Computed values

| Crystal | Case | Theory | Remark | Result |
|---|---|---|---|---|
| Al substituting for Ir at the metastable form of the coincidence interface of IrAl(110) with O-terminated α-quartz SiO2(0001) | 1.27 nm² per antisite atom, 10:6 surface unit cells, rotation angle 0°, misfit strains of 1.4% and -0.6% taken up by SiO₂ | r2SCAN | this method missed its lab check; an idealized interface, with no sites tried inside the SiO2; the partner has distorted; the clean interface may be only metastable; the host has moments that may be an artifact; the conductor would break within itself first; the fracture surfaces are metastable; the bare oxygen-rich face may have a lower form | Rice-Wang change in the work of separation per antisite atom (negative if embrittling) (antisite atom on the IrAl fracture surface) 0.86 eV; change in the work of separation per area (antisite atom on the IrAl fracture surface) 0.11 J/m² |
| W substituting for Si at the (211) twin boundary in C11b WSi2 | one antisite atom per 0.85 nm² | r2SCAN | not checked against measurements | Rice-Wang change in the work of separation per antisite atom (negative if embrittling) (antisite atom at its most stable site on either fracture surface) 0.36 eV; change in the work of separation per area (antisite atom at its most stable site on either fracture surface) 0.07 J/m²; free-surface segregation energy from a substitutional site in bulk WSi2 (negative if bound) (antisite atom at its most stable site on either fracture surface) -3.04 eV |
| Si substituting for Ti at the coincidence interface of C54 TiSi2(001) with Ti-terminated TiN(111) | one antisite per 1.38 nm² of interface, 7:19 surface-cell match, rotation angle 4.2°, TiN under -3.1% and -3.6% in-plane strain, a shortest, c longest | RPBE | the same calculation in r2SCAN missed its lab check; an idealized interface, with no sites tried inside the TiN; the host has moments that may be an artifact; the interface was relaxed in a higher electronic state; the conductor would break within itself first | Rice-Wang change in the work of separation per antisite atom (negative if embrittling) (antisite atom on the TiN fracture surface) -0.29 eV |
| Co_Si substitutional defect at the Σ5 (310)[001] symmetric tilt GB in CoSi₂ (fluorite) | boundary-plane supercell of 0.89 nm² containing one antisite atom | RPBE | not checked against measurements; the host has moments that may be an artifact; the fracture surfaces are metastable | Rice-Wang change in the work of separation per antisite atom (negative if embrittling) (antisite atom left where the cleavage finds it) -0.39 eV |
| Ni substituting for Al at the coincidence interface of NiAl(110) with Si-terminated 3C-SiC(111) | one antisite atom per 1.16 nm², matched at 10:14 surface cells, rotated by 10.9°, SiC strained by 1.4% and -0.6% | PBEsol | the same calculation in r2SCAN missed its lab check; an idealized interface, with no sites tried inside the SiC | Rice-Wang change in the work of separation per antisite atom (negative if embrittling) (antisite atom on the NiAl fracture surface) 0.35 eV |
| Ni_Si at the (110) twin boundary of MnP-type NiSi | boundary-plane supercell of 0.68 nm² containing one antisite atom | r2SCAN | not checked against measurements; the fracture surfaces are metastable | Rice-Wang change in the work of separation per antisite atom (negative if embrittling) (antisite atom left where the cleavage finds it) 0.45 eV; change in the work of separation per area (antisite atom left where the cleavage finds it) 0.11 J/m²; free-surface segregation energy from a substitutional site in bulk NiSi (negative if bound) (antisite atom left where the cleavage finds it) -0.58 eV |
| Ni on an interfacial Si site (coincidence interface, Si-terminated NiSi₂(111) / Ta-terminated WC-type TaN(0001)) | 0.88 nm² per antisite atom, 7:12 surface unit cells, rotation angle 10.9°, misfit strains of -1% and -1% taken up by TaN | PBEsol | the same calculation in r2SCAN missed its lab check; an idealized interface, with no sites tried inside the TaN; the conductor would break within itself first | Rice-Wang change in the work of separation per antisite atom (negative if embrittling) (antisite atom on the NiSi2 fracture surface) 0.11 eV |
| Sc substituting for Al at the coincidence interface of Al3Sc(111) with Ta-terminated WC-type TaN(0001) | one antisite atom per 0.87 nm², matched at 1:4 surface cells, rotated by 0°, TaN strained by -1.6% and -1.6% | r2SCAN | this method missed its lab check; an idealized interface, with no sites tried inside the TaN; the host has moments that may be an artifact; the conductor would break within itself first | Rice-Wang change in the work of separation per antisite atom (negative if embrittling) (antisite atom on the TaN fracture surface) -0.58 eV; change in the work of separation per area (antisite atom on the TaN fracture surface) -0.11 J/m² |
| substitutional Al on Ru sites at the RuAl(110)/TiN(111) interface (N-terminated TiN) | 1.64 nm² per antisite atom, 13:21 surface unit cells, rotation angle 11.3°, misfit strains of 1.7% and -1.2% taken up by TiN | r2SCAN | this method missed its lab check; an idealized interface, with no sites tried inside the TiN; the host has moments that may be an artifact | Rice-Wang change in the work of separation per antisite atom (negative if embrittling) (antisite atom on the RuAl fracture surface) 0.25 eV; change in the work of separation per area (antisite atom on the RuAl fracture surface) 0.02 J/m² |
| Mo on the Si site at the (103)[010] symmetric tilt grain boundary in C11b MoSi₂ | boundary-plane supercell of 0.99 nm² containing one antisite atom | PBEsol | not checked against measurements | Rice-Wang change in the work of separation per antisite atom (negative if embrittling) (antisite atom at its most stable site on either fracture surface) -0.72 eV |
| Ru→Al substitution (Ru in place of Al) at the Σ3 (112)[1-10] symmetric tilt GB in CsCl-structure RuAl | boundary-plane supercell of 0.87 nm² containing one antisite atom | r2SCAN | not checked against measurements; the host has moments that may be an artifact | Rice-Wang change in the work of separation per antisite atom (negative if embrittling) (antisite atom at its most stable site on either fracture surface) 0.77 eV; change in the work of separation per area (antisite atom at its most stable site on either fracture surface) 0.14 J/m²; free-surface segregation energy from a substitutional site in bulk RuAl (negative if bound) (antisite atom at its most stable site on either fracture surface) -0.22 eV |
| Ti substitution for Si at the (011) TB of C54 TiSi₂ | one antisite atom per 1.13 nm², with a the shortest axis and c the longest | PBEsol | not checked against measurements; the fracture surfaces are metastable | Rice-Wang change in the work of separation per antisite atom (negative if embrittling) (antisite atom at its most stable site on either fracture surface) -0.91 eV |